When the (010) surface of Mg2ZnO3 (Ama2) (11.9 Å film) is calculated with DFT (r2SCAN), the electron affinity is 3.2 eV. When a sheet of Ga2SnI6 (R3) (2 layers) is calculated with DFT-LDA, the electron affinity is 4.1 eV. We ran TM on the (11-20) surface plane of trigonal ordered Cd0.75Hg0.25Te (P3m1) (film 11.5 angstroms in thickness) and found that its electron affinity is 4.0 eV. When the (11-20) surface plane of trigonal InAl3P2Sb2 (P3m1) (film 8.3 angstroms in thickness) is calculated with DFT (PBEsol), the electron affinity is 3.9 eV. When the (100) surface of GaAl3BAs5 (Imm2) (7.7 Å film) is calculated with HSE12s, the electron affinity is 4.4 eV. When the (100) surface plane of monoclinic sodium lithium zinc oxide NaLiZnO2 (C2/m) (film 10.5 angstroms in thickness) is calculated with r²SCAN+D3(BJ), the electron affinity is 1.8 eV. When the (11-20) surface plane of rhombohedral InAsF6 (R-3) (film 15.2 angstroms in thickness) is calculated with TM, the electron affinity is 3.9 eV. We ran hybrid DFT (HSE06) on the (100) surface plane of PbFCl-type NdSF (film 3.9 angstroms in thickness) and found that its electron affinity is 3.3 eV. When the (010) surface plane of monoclinic Ba2SiO4 (P2_1/m) (film 8.5 angstroms in thickness) is calculated with DFT (r2SCAN), the electron affinity is 1.4 eV. We ran EV93 on a freestanding sheet of trigonal BeTlSbCl6 (P3) (N = 2 layers) (remark: doubtful) and found that its electron affinity is 1.5 eV. When the (001) surface plane of monoclinic TiSiO4 (P2_1/c) (film 9.5 angstroms in thickness) is calculated with LAK, the electron affinity is 4.2 eV. We ran DFT-LDA on the (110) surface plane of orthorhombic barium yttrium silver selenide BaYAgSe3 (Cmcm) (film 4.0 angstroms in thickness) and found that its electron affinity is 3.6 eV. When the (010) surface plane of monoclinic Ga2AlB2As5 (Cm) (film 3.7 angstroms in thickness) is calculated with DFT (r2SCAN), the electron affinity is 3.9 eV. We ran DFT (PBEsol) on the (11-20) surface plane of rhombohedral ordered ZnSe0.6Te0.4 (R3m) (film 8.2 angstroms in thickness) and found that its electron affinity is 3.7 eV. We ran hybrid DFT (HSE06) on the (11-20) surface plane of rhombohedral magnesium mercury zinc selenide Mg2HgZn2Se5 (R3m) (film 8.3 angstroms in thickness) and found that its electron affinity is 3.8 eV. We ran DFT (PBEsol) on the (100) surface plane of orthorhombic Zn3S2Te (Imm2) (film 9.9 angstroms in thickness) and found that its electron affinity is 3.6 eV. When the (110) surface plane of orthorhombic calcium yttrium selenide CaY2Se4 (Imma) (film 11.6 angstroms in thickness) is calculated with hybrid DFT (HSE06), the electron affinity is 3.3 eV. When the (100) surface plane of orthorhombic strontium oxide SrO3 (Aea2) (film 8.8 angstroms in thickness) is calculated with hybrid DFT (HSE06), the electron affinity is 0.8 eV. When the (110) surface plane of cubic potassium barium antimonide KBaSb (F-43m) (film 8.6 angstroms in thickness) is calculated with hybrid DFT (HSE06), the electron affinity is 2.2 eV. We ran MS1 on a sheet of Y2CI2 (P-3m1) (2 layers) and found that its electron affinity is 4.4 eV. We ran DFT (r2SCAN) on the (110) surface plane of orthorhombic ordered PbSe0.5Te0.5 (Pmn2_1) (film 12.6 angstroms in thickness) and found that its electron affinity is 3.9 eV. When the (001) surface of AgSbS2 (P2/c) (16.2 Å film) is calculated with HSEsol, the electron affinity is 4.0 eV. When the (11-20) surface plane of trigonal MgCd3Se3Te (P3m1) (film 4.4 angstroms in thickness) is calculated with DFT (r2SCAN), the electron affinity is 3.4 eV. We ran BEEF-vdW on P at the Sb position (P_Sb) (6-fold site) in a sheet of Bi2Sb2S3Se3 (1/12 substitution) (remark: doubtful) and found that its electron affinity is 4.6 eV. When the (100) surface plane of tetragonal rubidium gadolinium telluride RbGdTe4 (P4/nbm) (film 13.5 angstroms in thickness) is calculated with HSEsol, the electron affinity is 3.5 eV. When the (100) surface plane of orthorhombic Fr-Na-Bi compound FrNa2Bi (Pmmn) (film 8.2 angstroms in thickness) is calculated with DFT (r2SCAN), the electron affinity is 3.0 eV. We ran HSE06+D3 on a freestanding sheet of orthorhombic PdPS (Pbcn) (N = 2 layers) and found that its electron affinity is 4.2 eV. We ran HSEsol on the (100) surface plane of tetragonal magnesium cadmium zinc oxide MgCdZn2O4 (I-4m2) (film 11.1 angstroms in thickness) and found that its electron affinity is 3.3 eV. When the (001) surface of KBr3 (P-1) (21.0 Å film) is calculated with hybrid DFT (HSE06), the electron affinity is 4.2 eV. We ran DFT (r2SCAN) on the (010) surface plane of monoclinic Li2PbGeS3Se (Cm) (film 18.4 angstroms in thickness) and found that its electron affinity is 3.0 eV. When the (100) surface plane of tetragonal Ba2InO3F (P4/nmm) (film 10.4 angstroms in thickness) is calculated with hybrid DFT (HSE06), the electron affinity is 2.0 eV. When the (11-20) surface plane of trigonal potassium lead tin arsenide K2PbSnAs2 (P3m1) (film 10.5 angstroms in thickness) is calculated with BLYP, the electron affinity is 2.9 eV.